## monoclinic Cu8 Fe6 O15 Sr2 (C2, monoclinic)
r2SCAN+U results
mean atomic volume: 14.1 Å3/atom

## tetragonal Al5 Fe1 Nb1 V1 (I4mm, tetragonal)
r2SCAN results
remark: the magnetic order is undecided
net spin moment: 0.38 μB per atom

## Co2Rh3 (P-3m1)
r2SCAN results
incompressibility: 237 GPa

## Fe8Si (R-3), j: 0.95, double counting: fixed, bands: pbesol, kelvin: 600
PBEsol+DMFT at 600 K with J = 0.95 eV and a fixed double counting, paramagnetic results
DMFT spectral gap in the paramagnetic state: 0.0 eV
largest long-lived local moment along one axis in paramagnetic DMFT: 1.97 Bohr magnetons
maximum instantaneous local moment along a single axis (DMFT): 2.45 Bohr magnetons

## hexagonal Co3 V11 (P6/mmm, hexagonal)
r2SCAN results
remark: the magnetic order is undecided
max. atomic moment: 0.48 Bohr magnetons
saturation magnetization: 0.08 T
magnitude of the spin polarization at the Fermi level: 3 %

## orthorhombic Mo1 O4 Sn1 (Pmn21, orthorhombic)
r2SCAN+U results
mean atomic volume: 11.8 Å3/atom

## triclinic C1 O5 Te1 (P-1, triclinic)
r2SCAN+rVV10 results
mass density: 3.60 g/cm^3
energy relative to the most stable decomposition products: 57 meV atom⁻¹
cohesive energy: 4.61 eV per atom

## orthorhombic C4 Cr1 Sc3 (Immm, orthorhombic), j: 0.5, double counting: fixed, bands: pbesol, kelvin: 600
PBEsol+DMFT at 600 K with J = 0.5 eV and a fixed double counting, paramagnetic results
DMFT spectral gap in the paramagnetic state: 0.0 eV
DMFT mass renormalization: 1.76
DMFT Sommerfeld coefficient Cel/T per formula unit: 27.0 mJ/(mol K²)
largest long-lived local moment along one axis in paramagnetic DMFT: 0.92 Bohr magnetons
maximum instantaneous local moment along a single axis (DMFT): 2.04 Bohr magnetons

## monoclinic Nb3 P4 (C2/m, monoclinic)
r2SCAN+rVV10 results
mean atomic volume: 15.9 Å3/atom

## rhombohedral barium titanium borate (R-3m, rhombohedral)
r2SCAN+rVV10 results
net spin moment: 0.00 μB per atom

## monoclinic Mo1 Nb1 S5 Zr1 (Pc, monoclinic)
r2SCAN+rVV10 results
calculated Eg: 0.19 eV

## monoclinic Al1 Mo1 Nd2 O6 (P21/c, monoclinic)
r2SCAN results
E_f: -3.13 eV per atom